Simulation summary

Compound & Symmetry & System & measured & Functional & Result \\
\hline
Sr2MgReO6 (strontium magnesium rhenium oxide) & Fm-3m, No. 225 & under 10 GPa pressure & - & DFT-PBE & lattice constant a 7.801 Å; density 6.739 g/cm³; mean distance to the nearest neighbour 2.090 Å; shortest distance from Re to its first shell of neighbours 1.913 Å; longest distance from Re to its first shell of neighbours 1.913 Å; change in volume -6.308 % \\
VPt2Si2Ge & Fmmm & - & - & DFT-PBE & lattice constant a 5.714 Å; lattice constant b 5.747 Å; lattice constant c 25.20 Å \\
MoCrGe2S2 & P2/m, No. 10 & (001) in-plane biaxial strain of +1.5% & - & DFT-PBEsol & lattice constant a 6.135 Å; lattice constant b 2.862 Å; lattice constant c 5.995 Å; density 5.701 g/cm³; mean distance to the nearest neighbour 2.367 Å; shortest distance from S to its first shell of neighbours 2.231 Å \\
KCo2Hg9 & P6/mmm & - & - & DFT-PBE & lattice constant a 9.090 Å; lattice constant c 4.222 Å; density 10.79 g/cm³; mean distance to the nearest neighbour 2.874 Å \\
Cu2HfVO4 & P4/mmm & at 4 GPa & - & DFT-PBEsol & lattice constant a 4.298 Å; lattice constant c 4.259 Å; density 8.875 g/cm³; mean distance to the nearest neighbour 2.130 Å; shortest distance from V to its first shell of neighbours 2.130 Å; longest distance from V to its first shell of neighbours 2.149 Å \\
NiAs-type molybdenum mononitride & P6_3/mmc, No. 194 & ε_[1-100] = +2%, uniaxial & unstrained MoN (hexagonal): density = 9.2 g/cm³ (298 K) & DFT-PBE & lattice constant a 2.898 Å; lattice constant c 5.654 Å; density 8.997 g/cm³; mean distance to the nearest neighbour 2.180 Å; shortest distance from Mo to its first shell of neighbours 2.180 Å; longest distance from Mo to its first shell of neighbours 2.186 Å \\
Ta-Nb-Mo-Co compound Ta2NbMoCo8 & P3m1, No. 156 & ε_[0001] = -0.8%, uniaxial & - & DFT-PBE & lattice constant a 4.771 Å; lattice constant c 7.654 Å; density 11.25 g/cm³; mean distance to the nearest neighbour 2.478 Å; shortest distance from Ta to its first shell of neighbours 2.703 Å; longest distance from Ta to its first shell of neighbours 2.961 Å \\
Eu4SrO5 (europium strontium oxide) & I4/m, No. 87 & - & - & PBE+U & lattice constant a 8.189 Å; lattice constant c 5.179 Å \\
Ti4TaW3C4 (titanium tantalum tungsten carbide) & Cm, No. 8 & (001) in-plane biaxial strain of +3% & - & DFT-r2SCAN & lattice constant a 10.89 Å; lattice constant b 6.076 Å; lattice constant c 5.922 Å; density 10.18 g/cm³; mean distance to the nearest neighbour 2.117 Å; shortest distance from C to its first shell of neighbours 2.080 Å \\
Mg2TlInH6 (magnesium thallium indium hydride) & P4/mmm, No. 123 & - & - & DFT-PBE & lattice constant a 4.016 Å; lattice constant c 16.09 Å; density 4.784 g/cm³; mean distance to the nearest neighbour 2.171 Å; shortest distance from In to its first shell of neighbours 2.824 Å; longest distance from In to its first shell of neighbours 2.840 Å \\
La2S2Te & I4/mmm, No. 139 & - & - & DFT-PBEsol & lattice constant a 4.533 Å; lattice constant c 14.10 Å; density 5.383 g/cm³; mean distance to the nearest neighbour 2.951 Å; shortest distance from S to its first shell of neighbours 2.749 Å; longest distance from S to its first shell of neighbours 2.749 Å \\
Zr2CN & R-3m, No. 166 & - & - & DFT-PBE & lattice constant a 3.292 Å; lattice constant c 16.14 Å; density 6.857 g/cm³; mean distance to the nearest neighbour 2.324 Å; shortest distance from Zr to its first shell of neighbours 2.320 Å; longest distance from Zr to its first shell of neighbours 2.337 Å \\
SbSeS & C2/m, No. 12 & under 0.5 GPa pressure & - & PBE+D3(BJ) & lattice constant a 15.79 Å; lattice constant b 3.966 Å; lattice constant c 11.26 Å; density 5.425 g/cm³; mean distance to the nearest neighbour 2.462 Å; shortest distance from Se to its first shell of neighbours 2.388 Å \\
Ti-Cu-Al compound Ti3Cu2Al & Pmmn, No. 59 & ε_[010] = +1.6%, uniaxial & - & DFT-r2SCAN & lattice constant a 2.896 Å; lattice constant b 8.774 Å; lattice constant c 7.074 Å; density 5.500 g/cm³; mean distance to the nearest neighbour 2.605 Å; shortest distance from Ti to its first shell of neighbours 2.698 Å \\
SnZnO2 & P4mm & at 2 GPa & - & r2SCAN+D3(BJ) & lattice constant a 3.841 Å; lattice constant c 11.89 Å; density 6.134 g/cm³; mean distance to the nearest neighbour 2.079 Å; shortest distance from Sn to its first shell of neighbours 2.206 Å; longest distance from Sn to its first shell of neighbours 2.240 Å \\
CdAgPO4 & Cmcm, No. 63 & (001) in-plane biaxial strain of -0.5% & - & DFT-PBEsol & lattice constant a 5.540 Å; lattice constant b 8.998 Å; lattice constant c 6.912 Å; density 6.077 g/cm³; mean distance to the nearest neighbour 1.757 Å; shortest distance from P to its first shell of neighbours 1.540 Å \\
GeHfO4 & P2_1/m, No. 11 & ε_[100] = +3%, uniaxial & - & DFT-PBEsol & lattice constant a 6.225 Å; lattice constant b 3.895 Å; lattice constant c 8.771 Å; density 4.921 g/cm³; mean distance to the nearest neighbour 1.833 Å; shortest distance from O to its first shell of neighbours 1.740 Å \\
In3GaSe3S & P3m1 & +2.4% biaxial strain in the (0001) plane & - & PBE+D3(BJ) & lattice constant a 4.023 Å; lattice constant c 16.01 Å; density 5.055 g/cm³; mean distance to the nearest neighbour 2.608 Å; shortest distance from S to its first shell of neighbours 2.566 Å; longest distance from S to its first shell of neighbours 2.566 Å \\
zinc-blende InAs & F-43m & - & a = 6.06 Å (300 K), density = 5.668 g/cm³ (zinc-blende, X-ray density from lattice constant) & DFT-PBE & lattice constant a 6.190 Å; density 5.315 g/cm³; mean distance to the nearest neighbour 2.680 Å; shortest distance from In to another atom 2.680 Å \\
Hf3ZrO8 (hafnium zirconium oxide) & Cmmm, No. 65 & under 10 GPa pressure & - & DFT-r2SCAN & lattice constant a 7.058 Å; lattice constant b 9.982 Å; lattice constant c 3.529 Å; density 10.08 g/cm³; mean distance to the nearest neighbour 2.156 Å; shortest distance from Hf to its first shell of neighbours 2.152 Å \\
Li4Cd2HfGeS8 & Pm, No. 6 & under 0.5 GPa pressure & - & DFT-r2SCAN & lattice constant a 6.427 Å; lattice constant b 7.873 Å; lattice constant c 6.934 Å; density 3.598 g/cm³; mean distance to the nearest neighbour 2.359 Å; mean distance from the Hf site to its 4 nearest neighbours 2.385 Å \\
LiCu3O2 & R-3m & at 2.5 GPa & - & DFT-PBEsol & lattice constant a 5.882 Å; lattice constant c 7.289 Å; density 5.236 g/cm³; mean distance to the nearest neighbour 1.800 Å; mean distance from the Li site to its 2 nearest neighbours 1.784 Å \\
Li3Ti3Co6Pd & P63/mmc & - & - & DFT-PBE & lattice constant a 4.739 Å; lattice constant c 17.55 Å \\
CoV2Se4 (cobalt vanadium selenide) & C2/m, No. 12 & ε_[100] = +2%, uniaxial & - & DFT-r2SCAN & lattice constant a 12.99 Å; lattice constant b 3.371 Å; lattice constant c 6.119 Å; density 6.646 g/cm³; mean distance to the nearest neighbour 2.424 Å; shortest distance from Co to its first shell of neighbours 2.407 Å \\